HfSiO4(110) surface [I41/amd, #141], film 4.7 angstroms in thickness / PBE / ionization potential 7.82 eV
wurtzite InP(10-10) surface, film 7.2 angstroms in thickness / PBEsol / ionization potential 5.19 eV; vs measured: InP (phase not stated): ionisation energy 5.69 eV (photothreshold)
Al2InSb3(11-20) surface [P3m1, #156], film 8.8 angstroms in thickness / LDA / ionization potential 4.98 eV
ferroelectric LiNbO3 [R3c], (11-20) surface, 5.1 Å film / PBEsol / ionization potential 6.37 eV
CuPt-ordered In0.5Ga0.5Sb(11-20) surface, film 6.8 angstroms in thickness / PBE / ionization potential 4.61 eV
Ga2InP2As, (100)-oriented film, approximately 8 Å thick, indexed in the ordered unit cell, with N on the outermost As sites / LDA / ionization potential 5.34 eV
BiInSe3 [C2/m], sheet, 1 layer / optB88-vdW / ionization potential 5.94 eV
rock-salt RbCl(001) surface [Fm-3m, #225], film 10.0 angstroms in thickness / LDA / ionization potential 6.23 eV
ZrHfS2Se2 [Cm, #8], nanosheet, 1-layer / LDA (remark: doubtful) / ionization potential 5.97 eV
PtS [P42/mmc], (101) surface, 9.0 Å film / r2SCAN / ionization potential 5.62 eV
Al3In2As4Sb(11-20) surface [R3m, #160], film 8.5 angstroms in thickness / PBE / ionization potential 5.07 eV
Li4NH [I41/a], (001) surface, 9.8 Å film / PBEsol / ionization potential 2.44 eV
SnSiGe2 [C2/m], (100) surface, 20.5 Å film, hydrogen-capped / PBE / ionization potential 4.30 eV
t-HfO2(100) surface, film 7.1 angstroms in thickness / HSE06@PBE / ionization potential 6.96 eV
tetragonal YOF(100) surface, film 9.5 angstroms in thickness / HSE06@PBE / ionization potential 6.14 eV
β-Ga2O3(100) surface [C2/m, #12], film 11.9 angstroms in thickness / PBE / ionization potential 6.99 eV